selenium dopant on germanium site 5 (surrounded by 2 Ti, 2 Ge and 2 Si) in an amorphous Ti0.50(Si,Ge)0.50 contact layer on Si0.5Ge0.5 (wide sample 9) by PET-MAD (a learned potential, unrelaxed) → E_seg relative to the bulk -1.66 eV
oxygen on a monolayer of Co on Cu(111) at +3% strain by PET-MAD (a learned potential) → adsorption energy of oxygen at a coverage of 1/4 ML -4.95 eV, differential adsorption energy of oxygen on going from 1/4 to 1/2 monolayer -4.17 eV, differential Ead of O (θ from 1/2 to 1 ML) -3.23 eV, ν⊥(O) at 1/4 ML 486 1/cm
Σ = 3 (112) boundary in copper with the atom at its spacious site removed by PET-MAD (a learned potential) → segregation energy per point defect -1.01 eV, grain boundary energy (GBE) 0.841 J/m2, excess volume per unit area 0.211 Å
Ru (10-14) GB (configuration 2, 5× supercell) with a vacancy at its compressed site by PET-MAD (a learned potential) → segregation energy per point defect -1.31 eV, grain boundary energy (GBE) 1.69 J/m2, excess volume per unit area 0.240 Å
Ru (20-23) GB with S_i (site 3) + O_Ru (loose site) by PET-MAD (a learned potential) → segregation energy per point defect -1.21 eV, grain boundary energy (GBE) 0.236 J/m2, excess volume per unit area 0.998 Å
In for Si in plane 3 (site 1, with 4 Si as neighbours) at a contact of amorphous Ti0.50Si0.50 on Si, sample 11 by r²SCAN (our DFT code, unrelaxed, spin orbit: False) → E_seg relative to the bulk -0.613 eV, electron SBH shift 0.238 eV
O/Os(0001) system at an applied strain of +5% by HSE06 (VASP) → adsorption energy of oxygen at a coverage of 1/4 ML -2.84 eV, differential adsorption energy of oxygen on going from 1/4 to 1/2 monolayer -1.97 eV, differential Ead of O (θ from 1/2 to 1 ML) -1.67 eV, work function at 1/4 ML relative to the clean surface 0.16 eV
O hopping along Si⁰-Si²⁺-O at a thick Si(001)/SiO2 interface, model D (entry 16: Si-Si 2.31 Å, Si-O-Si 132°) by HSE06 hybrid DFT → formation energy (reference: atom in c-Si) -0.604 eV, E_final − E_initial for the jump 5.21 eV, Em 5.70 eV
substitutional phosphorus dopant at the amorphous-Ti0.50Si0.50-on-Si contact (wide sample 4, atomic layer 1, Si site 6, neighbouring atoms: 4 Ti and 3 Si) by r2SCAN meta-GGA → ΔV (doped − undoped) 0.697 Å³, post-dopant-removal residual energy 0.0016 eV, magnitude of the irreversible volume change left after dopant removal 0.31 Å³
O-doped Cu Σ5(210) GB (interstitial site 1 + loose-site substitution + tight-site vacancy) by r2SCAN meta-GGA → segregation energy per point defect -1.22 eV, grain boundary energy (GBE) -1.77 J/m2, excess volume per unit area 1.63 Å, specific resistance 3.611 fΩ m²
Σ13(510) CSL boundary in Cu containing one roomy-site and one tight-site vacancy and decorated with S in interstitial void 1 by r²SCAN (CP2K, on a learned potential's structure) → specific resistance 0.5162 fΩ m²
adsorbed oxygen on the (111) face of platinum held at a strain of +2% and exposed to 300 L of O2 at T = 600 K by kinetic Monte Carlo on the mean of r²SCAN and BEEF-vdW → oxygen surface coverage 0.21 ML
Si(001)/SiO2 interface (model B) with P jumping along Si³⁺-O-Si³⁺ bridge no. 6 (Si-O-Si = 137°) by r²SCAN (VASP, relaxed) → formation energy (reference: atom in c-Si) 4.03 eV, E_final − E_initial for the jump -0.353 eV
elementary gallium diffusion step along Sn–O–Si⁴⁺ at the interface between Si(110) and SiO2 (model A, strained by -1.2%, total charge +1, tin occupying a Si³⁺ position, crossing bridge 1 with a Si–O–Si bond angle of 125 degrees) by PET-MAD (a learned potential) → E_final − E_initial for the jump 1.47 eV, Em 2.08 eV
Se for Si in plane 1 (site 2, with 2 Co and 3 Si as neighbours) at a contact of amorphous Co0.50Si0.50 on Si, sample 2 by PET-MAD (a learned potential, unrelaxed) → E_seg relative to the bulk -1.53 eV
arsenic impurity occupying silicon site 1 in plane 2, surrounded by 4 Si, at an amorphous Ti0.33Si0.67 contact on silicon (sample 1) by r²SCAN (our DFT code, unrelaxed) → E_seg relative to the bulk -0.602 eV, electron SBH shift -0.313 eV
oxygen adsorbed on Ag(111) after dosing 300 L O2 at 600 K by kinetic Monte Carlo on the mean of r²SCAN and BEEF-vdW (remark: a saddle wasn't confirmed) → oxygen surface coverage 0.00 ML
a Σ9(221) grain boundary in Cu with O in hole 1 and S for its tight atom by r²SCAN (CP2K, on a learned potential's structure) → specific resistance 1.384 fΩ m²
boron impurity occupying silicon site 2 in plane 5, surrounded by 4 Si, at an amorphous Ti0.50Si0.50 contact on silicon (sample 5) by PET-MAD (a learned potential, unrelaxed) → E_seg relative to the bulk -0.0628 eV
germanium atom moving along Si(III)-O-Ge, where Ge takes the place of Si(IV), at the interface between (110)-oriented silicon and SiO2 (model A, across no. 1, Si-O-Si angle of 125 degrees) under an applied strain of -0.1% by HSE06 hybrid DFT → formation energy (reference: atom in c-Si) 4.04 eV, E_final − E_initial for the jump -1.32 eV
Ge hopping along O-Si⁴⁺-CH2(for O) at a Si(110)/SiO2 interface, model D (around 6: Si-O-Si 127° and 123°) by PET-MAD (a learned potential) → E_final − E_initial for the jump -0.272 eV, Em 0.625 eV
a (10-15) grain boundary in Ru with C in hole 1 and C for its roomy atom and S for its tight atom by PET-MAD (a learned potential) → segregation energy per point defect -0.603 eV, grain boundary energy (GBE) 0.796 J/m2, excess volume per unit area 0.943 Å
sulfur migrating across the O–Si(IV)–O unit around site 28 in SiO2 glass (model A, 126° and 147° Si–O–Si bridges) by PET-MAD (a learned potential) → E_final − E_initial for the jump -0.174 eV, Em 2.49 eV
the insertion of AlCl into H3SiH2Si-Cl by CCSD(T) (Psi4, jul-cc-pV(D+d)Z) → precursor complex binding energy 12.86 kJ mol⁻¹, E(TS) − E(separated reactants) for insertion 72.81 kJ mol⁻¹, reaction energy ΔE -130.64 kJ mol⁻¹